Calculations on a S_{O}-Cuᵢ pair in monoclinic HfO₂ (P2₁/c) (charge 0, spin 1/2, on the O site with 3 Hf at a mean 2.08 Å, about C1 symmetry, nucleus: Hf with 7 O at 2.08 to 2.25 Å and 1 Cu at 2.84 Å, 2.84 Å from the atom with the most spin) with r2SCAN on HSE06 geometries (remark: hardly checked against measurements for such a metal; this charge is never the stable one; the orbital term is left out, and may be large; the isotropic part lacks core polarization) yield an isotropic component of the ¹⁷⁷Hf hyperfine tensor of -10.7 MHz and a ¹⁷⁷Hf anisotropic hyperfine parameter b (A∥ = a + 2b) of 2.36 MHz.
With PBEsol on HSE06 geometries, we obtain for S_{O} in HfZrO₄ (Pc) (polar orthorhombic phase, Hf and Zr in alternate (001) planes, charge +3, spin 1/2, on the O site with 2 Hf and 1 Zr at a mean 2.11 Å, about C1 symmetry, nucleus: Hf with 6 O at 1.97 to 2.31 Å and 1 S at 2.51 Å, 2.51 Å from the atom with the most spin) (remark: this charge is never the stable one; the isotropic part lacks core polarization) an isotropic component of the ¹⁷⁷Hf hyperfine tensor of 85.7 MHz and a ¹⁷⁷Hf anisotropic hyperfine parameter b (A∥ = a + 2b) of 13.6 MHz.